r2SCAN run on Fe2RhPt2Al [P2/m] (remark: the magnetic order is undecided) finished: magnetic moment = 1.28 μB per atom
r2SCAN run on Ir5Si4 [P2/m, no. 10] finished: magnetic moment = 0.00 μB per atom
r2SCAN+rVV10 run on zirconium tetrachloride [P2/c, no. 13] finished: magnetic moment = 0.00 μB per atom
r2SCAN+rVV10 run on CsMgScSe2S [Cmcm] finished: magnetic moment = 0.00 μB per atom
r2SCAN run on ScNiBC [P4/nmm] finished: magnetic moment = 0.00 μB per atom
r2SCAN run on Y2CoCuSn2 [P21/m] finished: magnetic moment = 0.00 μB per atom
r2SCAN run on Ti3C2Bi [P6_3/mmc, no. 194] finished: magnetic moment = 0.00 μB per atom
r2SCAN run on Al3Fe5 [Cmmm, no. 65] finished: magnetic moment = 1.55 μB per atom
r2SCAN run on Ni3Si8 [P-3m1, no. 164] finished: magnetic moment = 0.00 μB per atom
r2SCAN run on Al2Au2Rh [I4/mmm, no. 139] finished: magnetic moment = 0.00 μB per atom
r2SCAN run on Al8Ga7CuNi16 [Cmm2, no. 35] finished: magnetic moment = 0.00 μB per atom
r2SCAN run on Ba2IrPd [P-3m1] finished: magnetic moment = 0.00 μB per atom